Simulation summary

Calculations on triclinic PdB3 (palladium boride) (P1) with r2SCAN yield a formation energy of 0.0 eV per atom.
With r2SCAN+rVV10, we obtain for monoclinic As2 In4 Se3 (C2) a formation energy of -0.5 eV per atom.
With r2SCAN+U, we obtain for tetragonal Cu1 Fe1 O5 Sr1 Tm1 (P4mm) a volume per atom of 12 Å³/atom.
With r2SCAN+U, we obtain for tetragonal Ge1 O4 V1 (P-421m) a bulk modulus B of 257 GPa.